Simulation summary

With r²SCAN, we obtain for Mg4B15Ge (space group Cm) (middle pair) a closest separation of the Ge atom pair of 2.543 Å.
Calculations on Al12GeP7As2Sb2 (space group P1) (middle pair) with r²SCAN yield a closest separation of the Ge atom pair of 5.581 Å.
With r²SCAN, we obtain for GaAl$_5$GeBN$_8$ (space group P1, no. 1) (close dopant pair) a closest separation of the Ge atom pair of 2.726 Å.
Calculations on In$_3$Ga$_2$AlGeSb$_5$ (space group C2, no. 5) (close dopant pair) with r²SCAN yield a closest separation of the Ge atom pair of 4.120 Å.
With r²SCAN, we obtain for Ta$_7$GeCo$_4$ (space group Cm, no. 8) (dopant pair: middle) a closest separation of the Ge atom pair of 3.520 Å.
Calculations on In2Ga5GeP2Sb6 (space group P1) (far pair) with r²SCAN yield a closest separation of the Ge atom pair of 6.075 Å.
Calculations on Ca$_2$La$_2$Ag$_8$Si$_7$Ge (space group Cm, no. 8) (dopant pair: middle) with r²SCAN yield a closest separation of the Ge atom pair of 4.285 Å.
Calculations on Bi$_6$O$_3$GeS$_5$ (space group Cmme, no. 67) (dopant pair: middle) with r2SCAN+rVV10 yield a closest separation of the Ge atom pair of 6.464 Å.
Calculations on Ta$_4$GeS$_7$ (space group Cm, no. 8) (close dopant pair) with r2SCAN+rVV10 yield a closest separation of the Ge atom pair of 2.405 Å.
Calculations on Ta$_6$GeSe$_{11}$ (space group P3, no. 143) (dopants far apart) with r2SCAN+D3(BJ) yield a closest separation of the Ge atom pair of 4.906 Å.